DFT results

## otherwise Cl-terminated Si(001)-(2×1) with rebonded SB steps, reaction Br* + H* → HBr(g) (recombinative desorption) at two neighbouring rebonded atoms at a step's foot (Ge-Br and Ge-H), 4.73 nm² cell
rev-vdW-DF2//r²SCAN+rVV10 results
remark: not checked against measurements
reaction energy (to the separated products): 2.32 eV

## loss of one H atom from adsorbed CH2C(O)CHC(CH2)O to the Rh(100) surface, leaving CH2C(O)CHC(CH)O* and H*
optB88-vdW//rev-vdW-DF2 results
remark: not checked against measurements
reaction energy (each species adsorbed separately): 0.32 eV

## bromine transfer from SiBr2* to the Sc/Si-terminated ScSi(010) surface (c < a < b axis convention) to give SiBr* and Br*
rev-vdW-DF2 results
remark: not checked against measurements; an adsorbate has partly split
reaction energy (each species adsorbed separately): -1.28 eV

## Ta(110) surface, no adsorbates or surface termination groups, reaction AlHMe2 → AlMe2* + H* (dissociative adsorption), 1.23 nm² cell
r²SCAN+rVV10 results
remark: not checked against measurements
reaction energy (from the separated reactants to the product): -3.38 eV